First-principles data

We ran transition-state theory on rev-vdW-DF2//r2SCAN+rVV10 on the reaction RuO4 → RuO3* + O* at a full inhibitor layer of butylamine (bound by BuNH2 → C4H10N* + ½ H2; 2.5 per nm²) on bare Ru(0001) (1.57 nm² cell, gas at 10 Pa) (remark: not checked against measurements; from a constrained structure, not a true saddle; its electronic state is in doubt; with estimated vibrations) and found that its Arrhenius activation energy referenced to the adsorbed state at 250 °C is 0.57 eV, its log k (base 10, k in s⁻¹) for the surface reaction from the adsorbed state at 250 °C is 7.7, its log10(k_rev/s⁻¹) at 250 °C is 9.5 and its log10 of the forward rate per site in s⁻¹ at 250 °C, ignoring the reverse reaction is 4.3.
We ran DFT (r2SCAN) on wurtzite-structure GaN containing 12.5 at.% zinc and 12.5 at.% silicon relative to total cations (zero pressure, single Ga36Zn6Si6N48 SQS realization, uniform (no nucleation or domain walls) switching through the layered hexagonal structure) (remark: not checked against measurements) and found that its polarization switching barrier is 471.0 meV per formula unit, its energy of the switched state relative to the initial state, with the dopant sites unchanged is 1.1 meV per formula unit and its Ps = ΔP/2 along the c axis is 135.7 μC cm⁻².
We ran r2SCAN+rVV10 on a slab of AlN(0001) passivated with NH2 on ¾ of its uppermost Al atoms and NH3 on the remaining ¼ (A = 1.00 nm² per surface cell) (remark: the polar slab has an unscreened field) and found that its vacuum-referenced VBM of the slab's upper half is -5.17 eV and its local LUMO energy in the slab's upper half (vacuum level as zero) is -0.79 eV.
When an F atom (bonded to 3 Mo of the surface; one of 3 alike) of the adsorbed product of the step WF4* → WF3* + F* (earlier: WF6 dissociates at its bond to F, then the fragment gives F to the face) on bare Mo(110) (coverage 0.89 per nm²) is calculated with r2SCAN ΔSCF on r2SCAN+rVV10 geometries (remark: its lab check passed, but had no case like this; the product may have lower forms), the BE(F 1s) relative to the Fermi edge with single-line experimental calibration is 684.60 eV.
When As substituting for Si at the coincidence interface of B20 CoSi(001) with Ti-terminated TiN(111) (most stable site, one solute atom per 1.15 nm², matched at 6:15 surface cells, rotated by 0°, TiN strained by 1.5% and -2.4%) is calculated with DFT (r2SCAN) (remark: an idealized interface, with no sites tried inside the TiN; the host has moments that may be an artifact; the interface was relaxed in a higher electronic state), the distance between the arsenic solute and its closest cobalt neighbor is 2.33 Å, the distance between the arsenic solute and its closest titanium neighbor is 2.58 Å, the distance between the arsenic solute and its closest silicon neighbor is 2.59 Å, the QTAIM charge of the As solute is -0.65 e and the Voronoi volume VV of solute As is 13.2 Å^3.
We ran PBE0-D3(BJ)/SMD//B3LYP-D4 on the aqueous cleavage of the Si-O bond of Si(OH)3-OB(OH)3⁻ (a cluster model of borosilicate glass) by HF (3 further explicit waters, etchant at 1 mol/L, associative path) (remark: this method missed its lab check) and found that its ΔG of the reactant complex vs. separated reactants (25 °C) is -4.6 kJ mol⁻¹, its first transition-state free energy with respect to infinitely separated reactants (silicon–fluorine bond formation and hydrogen transfer, 25 °C) is 59.1 kJ mol⁻¹, its free energy ΔG of the reaction intermediate referenced to infinitely separated reactants (adduct, 25 °C) is 14.1 kJ mol⁻¹, its Gibbs energy of the Si–O cleavage transition state (TS2) at 25 °C measured from the reactants at infinite separation is 18.2 kJ mol⁻¹ and its Gibbs free energy of the product complex relative to the separated reactants at 25 °C is -14.7 kJ mol⁻¹.
We ran ωB97M-V/SMD//B3LYP-D4 on the Si-N bond-breaking reaction in wet etching of silicon nitride by aqueous F⁻ (cluster model Si(NH2)(OH)2-NH2) (extra explicit waters: 3, etchant: 1 M, mechanism: associative) (remark: this method missed its lab check) and found that its ΔG of the reactant complex vs. separated reactants (25 °C) is 21.1 kJ mol⁻¹, its Gibbs free energy of the first transition state (Si-F bond formation) relative to the separated reactants at 25 °C is 58.7 kJ mol⁻¹, its Gibbs free energy at 25 °C of adduct intermediate Int1 referenced to the infinitely separated reactants is 36.6 kJ mol⁻¹, its Gibbs energy ΔG of transition state 2 (transfer of hydrogen) relative to the infinitely separated reactants at 25 °C is 48.7 kJ mol⁻¹, its free energy of intermediate 2 (an adduct) with respect to the isolated reactants at 25 °C is 32.6 kJ mol⁻¹ and its relative Gibbs energy of intermediate 3 (adduct, 25 °C, separated reactants = 0) is 26.9 kJ mol⁻¹.
When the gas-phase reaction MoCpEt(CO)3 + H2 → MoCpH(CO)3 + C2H6 is calculated with ωB97M(2)//PBE0-D3(BJ) (remark: not checked against measurements; oxidative addition wasn't searched), the one-step activation enthalpy at 298 K relative to the separated reactants is 201.2 kJ mol⁻¹.
When the gas-phase dissociative ionization e⁻ + CoMe(CO)4 → CoMe(CO)3 + CO⁺ + 2 e⁻ is calculated with B2GP-PLYP-D3(BJ)//ωB97X-D3(BJ) (remark: not checked against measurements; a ground state's spin is unsure), the thermochemical threshold at 0 K is 15.78 eV.
We ran CCSD(T)//ωB97X-D3(BJ) on the gas-phase dissociation SiEt2Cl2 → SiEt2Cl + Cl (remark: not checked against measurements) and found that its BDE at 0 K is 4.95 eV.
We ran hybrid DFT (HSE06) on N on Ga's site in wurtzite GaN [P63mc] (net spin 1 μB at charge -1 and 2 μB at charge -2) (remark: the spin is unsure; such energies were too low in their lab check) and found that its vertical photoionization energy for electron emission from charge state -2 is 1.34 eV and its vertical photoluminescence energy for hole capture at charge -2 is 1.87 eV.
When an O atom (bonded to 2 In, 1 Ga and 1 Zn; 3.07 Å from the defect) at an O vacancy holding two H (charge +2; as one H on metal and a hydroxyl; the missing O was bonded to 1 Ga and 3 Zn; nearest metals Zn at 1.8 Å, Zn at 1.9 Å, Zn at 2.7 Å, Ga at 3.1 Å and In at 3.4 Å) in non-crystalline InGaZnO4 is calculated with DFT (r2SCAN) (remark: not checked against measurements; a learned potential made the glass; without the cell's charged background, about 0.2 eV higher per unit of positive charge; with the core hole its sign may differ), the O 1s BE shift (initial state only) vs. mean O BE of the defect-free film is 0.46 eV and the initial-state chemical shift of the O 1s XPS binding energy from the same atom's defect-free value is 0.08 eV.
We ran LAK on Lu2Au [Pnma, no. 62] (r2SCAN-relaxed structure, b < a < c) and found that its areal ballistic conductance for transport normal to the (001) plane is 0.195 ×10¹⁵ S/m², its areal ballistic conductance for transport normal to the (100) plane is 0.168 ×10¹⁵ S/m², its areal ballistic conductance for transport normal to the (010) plane is 0.256 ×10¹⁵ S/m², its areal ballistic conductance for transport normal to the (110) plane is 0.240 ×10¹⁵ S/m², its areal ballistic conductance for transport normal to the (101) plane is 0.185 ×10¹⁵ S/m² and its areal ballistic conductance for transport normal to the (011) plane is 0.248 ×10¹⁵ S/m².
We ran ωB97M-V/SMD//B3LYP-D4 on the first transition state in the aqueous oxidation of the Si-H bond of Si(OSiH3)3-H (a cluster model of silicon's native oxide) by peracetic acid (3 further explicit waters, etchant at 1 mol/L, multistep oxidation; at this point: Si-O forms and H transfer) and found that its Wiberg bond order (WBO) of the silicon–hydrogen bond to the leaving group is 0.81, its charge of the central Si in Knizia's intrinsic atomic orbital scheme is 1.61 e, its charge of the departing H atom in the intrinsic atomic orbital basis is -0.21 e and its Si-O Wiberg bond order (forming bond) is 0.33.
We ran hybrid DFT (HSE06) on H-decorated O vacancy near the interface of amorphous SiO2 on amorphous InGaZnO4 (at a depth of 0.3 Å in amorphous SiO2 from interface 1) (remark: one site in one model; a nearby site is lower; a lower state of another sort isn't counted; not checked against measurements) and found that its binding energy relative to interstitial H 4.1 Å into amorphous SiO2, bound positive, Fermi level at the amorphous InGaZnO4 conduction band edge is 1.46 eV.
We ran rev-vdW-DF2 on H(ads) on the (Al,Sc)-terminated (111) face of Al3Sc (least strongly bound atom of the H adlayer (10.3 nm⁻², 9 per cell), lowest-energy site, other adatoms remaining on the surface) and found that its height of H relative to the top atomic plane of the clean surface is 0.85 Å, its shortest H–Al distance is 1.93 Å, its shortest H–Sc distance is 2.09 Å, its d(H–H) to the nearest other atom of the adlayer is 2.64 Å and its Bader effective charge of H is -0.82 e.